V12As3P [Fm-3] | BLYP (remark: doubtful: the average over energy may be far from the value at the Fermi level itself, and can even change the other way) | average DOS within approximately ±0.4 eV of the Fermi level: 0.834 states/eV per atom